Calculated properties

Task: estimate the r²SCAN shifted to the HSE06 gap result for tetragonal KNaO₂H₂ (I4/mcm, no. 140).
Answer: direct absorption edge (α = 1 μm⁻¹) 5.64 eV, calculated absorption onset energy minus bandgap 0.23 eV, direct absorption edge (α = 10 μm⁻¹) 6.42 eV, α_direct at λ = 589 nm 0.00 per μm and photovoltaic efficiency limit of a 0.5 μm film from direct optical transitions 0.0 %

Task: estimate the r2SCAN meta-GGA result for rhombohedral Al₂BaSb₂O₇ (R32, no. 155).
Answer: r²SCAN bandgap excluding SOC 3.78 eV

Q: What does r2SCAN meta-GGA give for tetragonal InZnLa₂ (P4/mmm, no. 123)?
A: The dNN(La–Zn) is 3.25 Å and the dNN(La–In) is 3.44 Å.

Task: estimate the r2SCAN meta-GGA result for tetragonal Al₄Pt₃MgCa₂ (P-4m2, no. 115).
Answer: dNN(Pt–Al) 2.50 Å, dNN(Mg–Al) 2.65 Å and dNN(Ca–Pt) 3.19 Å

Q: What does r²SCAN+U give for Ra2YCo3O7 (P2/m)?
A: The average Bader volume per Ra atom is 24.4 Å^3, the average Bader volume per Y atom is 12.2 Å^3, the average Bader volume per Co atom is 10.7 Å^3 and the average Bader volume per O atom is 12.6 Å^3.

Task: estimate the r2SCAN meta-GGA result for K3CuF6 (P-1).
Answer: mean Bader charge on potassium atoms 0.90 e, mean Bader charge on copper atoms 1.75 e and mean Bader charge on fluorine atoms -0.74 e

Task: estimate the r2SCAN meta-GGA result for orthorhombic Pt₂GeSi (Pmc2₁, no. 26).
Answer: absorption cross section per unit volume of a small sphere in water from 400 to 700 nm 11 μm²/μm³ and absorption cross section per unit volume of a small sphere in water from 700 to 1350 nm 7.1 μm²/μm³

Q: What does r²SCAN+U give for rhombohedral NpCs₆O₆ (R-3, no. 148)?
A: The dNN(Np–O) is 2.10 Å and the dNN(Cs–O) is 2.84 Å.

Q: What does r²SCAN+U give for triclinic NiHg₂CuF₈ (P-1, no. 2)?
A: The dNN(Cu–F) is 1.89 Å, the dNN(Ni–F) is 1.96 Å and the dNN(Hg–F) is 2.26 Å.

Task: estimate the r2SCAN meta-GGA result for monoclinic AlGaCa (C2/m, no. 12).
Answer: compression modulus 56 GPa

Q: What does r²SCAN+rVV10 give for tetragonal InZrSb (P4/nmm, no. 129)?
A: The density of states at the Fermi level with spin-orbit coupling is 0.41 per eV per atom.

Q: What does r²SCAN+rVV10 give for orthorhombic KHg₂SO₃Cl₃ (Cmc2₁, no. 36)?
A: The average Bader volume per K atom is 19.8 Å^3, the average Bader volume per Hg atom is 23.3 Å^3, the average Bader volume per S atom is 6.7 Å^3, the average Bader volume per Cl atom is 29.3 Å^3 and the average Bader volume per O atom is 16.6 Å^3.